| Crystal | Symmetry | Case | Method | Remark | Result |
|---|---|---|---|---|---|
| double perovskite Ba2ErSbO6 | - | - | GGA-PBEsol | - | formation energy -2.69 eV/atom |
| Na2ZnSnCl6 | R3 | - | r²SCAN | - | electron effective mass 0.73 m_e |
| ZrSn2S3Se3 | P3m1 | - | r2SCAN+rVV10 | doubtful: it includes the strain energy of another functional's geometry | formation energy -0.90 eV/atom |
| T′-lanthanum copper oxide | - | +1% biaxial strain in the (110) plane | HSE | - | density of states within about 0.2 eV of the Fermi level 0.085 states/eV per atom; energy relative to the unstrained cell 2.598 meV/atom; mean in-plane stress, positive in tension 2.855 GPa |
| ordered W0.5Mo0.5O3 | R3m | - | AM05 | - | shear modulus (Hill average) 36.63 GPa; Young's modulus (Hill average) 101.1 GPa; elastic constant C11 210.7 GPa; elastic constant C12 115.4 GPa; elastic constant C13 101.5 GPa |
| Na3AgAu2F6 | C2/m | - | evGW0@r2SCAN | - | theoretical band gap 4.16 eV |
| Pb2HfGeN4 | Cm | - | HSE | - | formation energy -0.23 eV/atom |
| Li5HF4 | R-3m | +2% biaxial strain in the (0001) plane | r²SCAN | - | lowest optical phonon at the zone centre (negative if imaginary) 110.7 cm⁻¹; mean electronic relative permittivity 2.224; long-wavelength refractive index (mean over directions) 1.491; birefringence (extraordinary less ordinary index) -0.043 |
| pyrite-type SnN2 | - | - | HSE | - | theoretical smallest direct gap 2.630 eV |
| KAlSeTe | I212121 | +3.6% uniaxial strain along [010], other dimensions held | r²SCAN | - | mean distance to the nearest neighbour 2.729 Å; shortest distance from Te to its first shell of neighbours 2.649 Å; longest distance from Te to its first shell of neighbours 2.649 Å |
| Li6AsBi | P-6m2 | - | GGA-PBEsol | - | volume 18.1 Å³/atom |
| SrLa2HfO6 | R3 | - | GGA-PBEsol | - | elastic constant C13 67.96 GPa; elastic constant C33 117.4 GPa; elastic constant C44 47.03 GPa; Poisson's ratio (Hill average) 0.310; longitudinal speed of sound in a polycrystal 5.072 km/s; transverse speed of sound in a polycrystal 2.660 km/s |
| CsKPbF6 | P3m1 | - | TPSS | doubtful: it includes the strain energy of another functional's geometry | energy of mixing from Cs2PbF6 and K2PbF6 in the P-3m1 structure 9.376 meV/atom |
| CsBaBr3 | R-3c | on the lattice of CsPbBr3 | optB88-vdW | - | theoretical band gap 4.48 eV |
| ordered Ti3Ge0.5Si0.5 | P-6m2 | - | r2SCAN+SOC | - | theoretical band gap 0.00 eV |
| ordered PtSe0.75S1.25 | Pm | - | optB88-vdW | doubtful: the gap is so narrow that the bands may be inverted | electron effective mass 0.24 m_e |